Compound	Symmetry	Case	Method	Result	expt.
Ag2 Cl6 Hf1	-	2D sheet	BEEF-vdW	ionization potential 7.22 eV	-
Co1 Rh1(0 0 1) slab	P2/m	12.6 Å film	PBEsol	mean NN distance 2.493 angstrom; film thickness measured between the outermost atomic centers 10.57 angstrom; minimum distance between any two atoms 2.445 angstrom	-
hexagonal WC	P-6m2	Fe substituting for W (Fe$_\text{W}$), 1 in 18	r²SCAN	cell length a 2.904 angstrom; unit-cell edge length c 2.820 angstrom; doped-site bond distance d$_{avg}$, averaged over the 6 nearest neighbours 2.168 angstrom; relative change in volume per atom -1.119 %	-
Pt6 V1 Zr1	P4/mmm	neutral Pt vacancy defect (Va$_\text{Pt}$) (next to 8 Pt and 4 Zr), 32-atom cell, from the pure elements	r²SCAN	E$_{f}$ 1.82 eV	-
VAgAl2	P4/mmm	(110) surface, 3.9 Å film	PBEsol	surface energy per unit area 1.56 J m-2	-
Mg4 Pd1 Zn2(0001) slab	R-3m	7.2 Å film	HSE06	calculated energy gap 0.00 eV	-
Rh(0001) slab	R-3m	4.4 Å film	PBEsol	work function 5.29 eV	Rh (fcc, Fm-3m): work function 4.98 eV (298 K)
Pd6 Ti1 Zr1	P6$_{3}$/mmc	-	SevenNet-l3i5 (machine-learned potential)	single-crystal elastic constant C44 36.28 GPa; maximum zone-centre phonon frequency ω$_{max}$ of the modelled cell 225.1 cm-1; mixing energy relative to TiPd$_{3}$ and ZrPd$_{3}$ in the P63/mmc structure 11.45 meV/atom; Poisson's ratio from the Hill-averaged bulk and shear moduli 0.367; longitudinal acoustic velocity (polycrystalline average) 4.807 km s⁻¹; polycrystalline transverse sound velocity 2.203 km s⁻¹	-